First-principles data

According to r2SCAN, the Hf₂AlC MAX phase(101̄1) surface (P6₃/mmc) has a surface formation energy of 2.18 J/m^2.
At the rev-vdW-DF2 level, NbMoTe₄ (P6̄m2) shows a V/N of 25.8 Å3/atom.
At the r2SCAN+rVV10 level, Zr₄TaN₄ (I4/m) shows a compression modulus of 249 GPa.
According to r2SCAN, the In₁₁Se₁₆(113) surface (P4̄m2) has a surface formation energy of 0.30 J/m^2.